Task: estimate the r2SCAN+rVV10 result for CsRbGd2S4 in P-6m2.
Answer: distance between the nearest gadolinium and sulfur atoms 2.79 Å, distance between the nearest rubidium and sulfur atoms 3.31 Å and distance between the nearest cesium and sulfur atoms 3.46 Å

Q: What does r2SCAN+U give for NaCaMn2(HPO4)2(PO4) in C2/c?
A: The distance between the nearest hydrogen and oxygen atoms is 1.03 Å, the distance between the nearest phosphorus and oxygen atoms is 1.52 Å, the distance between the nearest manganese and oxygen atoms is 2.16 Å, the distance between the nearest calcium and oxygen atoms is 2.34 Å and the distance between the nearest sodium and oxygen atoms is 2.35 Å.

Task: estimate the r2SCAN+rVV10 result for K3SnBr6 in R-3.
Answer: distance between the nearest tin and bromine atoms 2.63 Å and distance between the nearest potassium and bromine atoms 3.16 Å

Task: estimate the r2SCAN+U+rVV10 result for KTi2Cl6 in C2/m.
Answer: distance between the nearest titanium and chlorine atoms 2.46 Å and distance between the nearest potassium and chlorine atoms 3.06 Å